crystal & space group & case & method & remark & result \\
\hline
MgZnBe2Te4 & I-4 & - & r²SCAN+rVV10 & - & modulus of elasticity in shear 27 GPa; elastic modulus 69 GPa \\
Li2HfTe3 & C2/m & (021) surface & r²SCAN+rVV10 & perhaps lowered by a distortion & surface formation energy 0.45 J/m2 \\
Li4BaAs2 & R-3m & - & HSE06+D3 & - & computed band gap 1.15 eV \\
Zr$_9$N$_{10}$ & R$\bar{3}$m & (0001) facet & DFT (r2SCAN) & on the second side of (0001), O next to Zr, H to N & DFT-r2SCAN energy of side-by-side H$_2$O dissociation products -3.65 eV \\